Calculated properties

compound; space group; system; theory; result
Mo4W5; C2/m; (001) plane strained biaxially by -3%; EAM (force field); "E_strained − E_unstrained 48.33 meV atom⁻¹; mean biaxial stress (tension positive) -16.53 GPa"
Hf4SnS4Se6; P3m1; +3% uniaxial strain along [1-100]; r²SCAN+rVV10; "E_strained − E_unstrained 8.194 meV atom⁻¹; longitudinal stress in uniaxial tension (+) or compression (−) 3.637 GPa"
chalcopyrite ZnGeAs2; I-42d; uniaxially strained by +1.6% along [100]; MACE-MPA-0 (machine-learned potential); "E_strained − E_unstrained 0.941 meV atom⁻¹; longitudinal stress in uniaxial tension (+) or compression (−) 0.812 GPa"
B19 MoRh; Pmma; uniaxially strained by +1.2% along [100]; PET-MAD-S 1.6 (machine-learned potential); "E_strained − E_unstrained 2.456 meV atom⁻¹; longitudinal stress in uniaxial tension (+) or compression (−) 4.523 GPa"